Calculated properties

tetragonal FePtNi<sub>2</sub> in I-4m2 by r2SCAN+rVV10 => calculated band gap 0.00 eV
tetragonal NdCoSi<sub>3</sub> in I4mm by r2SCAN => density of states within about 0.4 eV of the Fermi level 0.765 states/eV per atom, spin polarisation near the Fermi level 59.88 %, largest spin moment on one atom 3.168 μB
beta-MgMoO4 in C2/m, P substituting for Mg (site 1 of 2), 25% P by HSE06 (remark: doubtful: two programs disagree under PBEsol) => largest spin moment on one atom 0.454 μB
tetragonal SrCaO<sub>2</sub> in I4<sub>1</sub>/amd by LDA => calculated band gap 3.34 eV
BaTiAs2O8 in C2/m, neutral Ti-on-As antisite, 36-atom cell by DSH => calculated widest gap near the Fermi level 4.421 eV, calculated gap between filled and empty levels 2.041 eV, net spin moment of the cell 1 μB, largest spin moment on one atom 0.735 μB
orthorhombic Ag<sub>2</sub>SiS<sub>3</sub> in Cmc2<sub>1</sub>, Sn<sub>Si</sub>, sublattice concentration 1/6 by LDA (remark: doubtful: it includes the strain energy of another functional's geometry) => substitution energy 0.98 eV
Ti4SnPN2 in P-6m2 by vdW-DF3-opt1 => density of states within about 0.4 eV of the Fermi level 0.529 states/eV per atom
LaLu7Si8O28 in P1 by PBEsol => formation energy -3.25 eV per atom
tetragonal ScZrTaO<sub>6</sub> in P4<sub>2</sub>nm, V<sub>Ta</sub><sup>×</sup>, 36-atom supercell by CAM-B3LYP => calculated gap between filled and empty levels 4.773 eV, net spin moment of the cell 5 μB, largest spin moment on one atom 1.206 μB
Rb2PdO2 in Immm by MS0 => hole mass (harmonic mean over directions) 1.757 m_e
half-Heusler ScNiBi(110) surface, thickness t = 8.7 Å by r2SCAN (remark: doubtful: the gap is so narrow that the bands may be crossed or inverted) => calculated smallest direct gap 0.141 eV
orthorhombic TiWB<sub>2</sub>(110) surface in Amm2, thickness t = 6.6 Å by r2SCAN => work function 4.38 eV
orthorhombic Zr<sub>4</sub>CO in Pnc2, V<sub>O</sub><sup>×</sup>, 24-atom supercell, elemental reference states by r2SCAN+D3(BJ) => formation energy 6.26 eV
SrCa3Cd4P6 in Cm by r2SCAN => volume 22.9 Å³ per atom
orthorhombic FeCo<sub>3</sub>Pd<sub>3</sub>(100) surface in Imm2, thickness t = 4.0 Å by HSE06 => work function 4.26 eV
CuAuSn in I4/mmm, Pd substituting for Cu, 1 in 10 by r2SCAN => lattice constant a 4.118 Å, lattice constant c 12.87 Å, mean distance from the doped site to its 12 nearest neighbours 2.842 Å, change in volume per atom 0.526 %